First-principles data

compound  symmetry  functional  magnetocrystalline anisotropy constant [MJ/m³]  MCA energy [meV per magnetic atom]
VMn4Ga3  P4/mmm  r2SCAN + spin-orbit coupling  -0.12  -0.017